## YOF (P2$_1$/c), at 600 K
DFT-r2SCAN results
third-order force as a percentage of the second-order force for classical thermal displacements: 20
four-phonon share of heat-carrying phonon scattering in per cent: 19
wave-like tunneling share of κ$_L$ in percent: 15

## antiperovskite BiCa$_3$N (Pm$\bar{3}$m), hole-type charge carriers
r2SCAN+SOC results
remark: The undoped crystal's own electrons and holes change the coefficient by 10 μV/K or more up to 10¹⁸ per cm³ at 600 K and up to 10¹⁹ at 900 K, and the second set's often at heavier doping and lower temperature too. Those values hang on the gap, and on giving electrons and holes the same relaxation time. r2SCAN usually makes a gap too narrow. HSE06 gives these bands a gap of 0.63 eV
thermopower at 900 K for a doping level of 1e+18 cm⁻³: 121 μV/K
thermopower at 900 K for a doping level of 1e+19 cm⁻³: 242 μV/K
thermopower at 900 K for a doping level of 1e+20 cm⁻³: 120 μV/K

## TaCoSr$_4$O$_8$ (Cmmm), at 300 K
r2SCAN+U results
median phonon MFP for thermal transport: 52 nm
median group velocity v$_g$ of the heat carriers: 3.2 km s⁻¹
median relaxation time of heat-carrying phonons: 16 ps

## CrSO$_4$F (P$\bar{1}$), at 300 K
r2SCAN+U results
a-axis κ$_{ph}$ within one 100 nm crystallite: 4.4 W/mK
lattice thermal conductivity along the b axis within a single 100 nm grain: 3.5 W/mK
κ$_L$ along c in a single 100 nm grain: 4.1 W/mK

## ordered Sr$_{0.5}$Ca$_{0.5}$TiN$_2$ (P4mm)
DFT-r2SCAN results
n$_o$: 2.763
refractive index for polarisation parallel to the c-axis: 2.610

## ZrCrAgS$_4$ (Imma)
r2SCAN and PBEsol+U results
optical permittivity ε$_{opt}$: 11.5
ionic dielectric constant ε$_{ion}$: 17.8
refractive index: 3.39
n$_{max}$ − n$_{min}$: 0.084
reflectance in the transparent region below the gap: 0.296
electronic polarizability α$_e$: 26.7 Å³ per formula unit

## Sr$_2$GeF$_8$ (C2/m), hole-type charge carriers
r2SCAN+SOC results
thermopower at 600 K for a doping level of 1e+18 cm⁻³: 777 μV/K
thermopower at 600 K for a doping level of 1e+19 cm⁻³: 578 μV/K
thermopower at 600 K for a doping level of 1e+20 cm⁻³: 380 μV/K
thermopower at 600 K for a doping level of 1e+21 cm⁻³: 180 μV/K

## FeGeMoO$_6$ (P4$_2$nm), at 600 K
r2SCAN+U results
phonon thermal conductivity: 6.8 W/mK
lattice thermal conductivity κ$_l$ in the absence of isotopic disorder: 6.9 W/mK
lattice thermal conductivity at a crystallite size of 100 nm: 5.3 W/mK
lattice thermal diffusivity: 1.9 mm²/s
volumetric specific heat at constant volume: 3.67 MJ/(m³ K)
mode-heat-capacity-weighted average anharmonic linewidth as a percentage of frequency: 3.9

## AlZnSbTe (R3m), free carriers (electrons)
HSE06+SOC results
thermopower at 600 K for a doping level of 1e+18 cm⁻³: -553 μV/K
thermopower at 600 K for a doping level of 1e+19 cm⁻³: -368 μV/K
thermopower at 600 K for a doping level of 1e+20 cm⁻³: -219 μV/K
thermopower at 600 K for a doping level of 1e+21 cm⁻³: -101 μV/K

## hexagonal La$_2$O$_3$ (P$\bar{3}$m1), free carriers (electrons)
PBEsol on HSE06 bands results
remark: The power factor isn't converged with the carriers' mesh of wavevectors
a-axis conductivity mass at 300 K: 1.4 m₀
inertial (conductivity) effective mass parallel to c at 300 K: 1.1 m₀

## Ru$_2$Si$_3$ (Pbcn), free carriers (electrons)
r2SCAN+SOC results
remark: The undoped crystal's own electrons and holes change the coefficient by 10 μV/K or more up to 10¹⁸ per cm³ at 600 K and up to 10¹⁹ at 900 K, and the second set's often at heavier doping and lower temperature too. Those values, of which some even have their sign reversed, hang on the gap, and on giving electrons and holes the same relaxation time. HSE06 gives these bands a gap of 1.08 eV
maximum S²σ/τ at 300 K: 8.9 ×10¹⁰ W/(m K² s)
maximum S²σ/τ at 600 K: 20 ×10¹⁰ W/(m K² s)
maximum S²σ/τ at 900 K: 28 ×10¹⁰ W/(m K² s)

## ordered Hg$_{0.8}$Cd$_{0.2}$S (P3m1)
r2SCAN+SOC results
remark: The undoped crystal's own electrons and holes change the coefficient by 10 μV/K or more up to 10¹⁹ per cm³ at 300 K, up to 10²⁰ at 600 K and up to 10²⁰ at 900 K, and the second set's often at heavier doping and lower temperature too. Those values, of which some even have their sign reversed, hang on the gap, and on giving electrons and holes the same relaxation time. r2SCAN usually makes a gap too narrow. HSE06 gives these bands a gap of 0.64 eV
undoped a-axis Seebeck coefficient at 300 K: -126 μV/K
undoped a-axis Seebeck coefficient at 600 K: -102 μV/K
undoped a-axis Seebeck coefficient at 900 K: -88 μV/K